With transition-state theory on RPBE with r2SCAN+rVV10's prefactor, we obtain for an isolated Al adatom at the A-type step (square microfacet) of Re(0001) (remark: the same calculation in r2SCAN+rVV10 missed its lab check on barriers; only a scale, as the barrier is under 3 kT) a terrace diffusion hop rate per path at 250 °C of 2.2e+11 s⁻¹ and a terrace diffusion hop rate per path at 400 °C of 4e+11 s⁻¹.
Calculations on a single Ag adatom at an A step (with a square microfacet) of Hf(0001) with transition-state theory on RPBE with PBEsol's prefactor (remark: the same calculation in r2SCAN+rVV10 missed its lab check on barriers; the slab's magnetism may be an artefact; only a scale, as the barrier is under 3 kT) yield a terrace diffusion hop rate per path at 250 °C of 8.3e+10 s⁻¹ and a terrace diffusion hop rate per path at 400 °C of 1.6e+11 s⁻¹.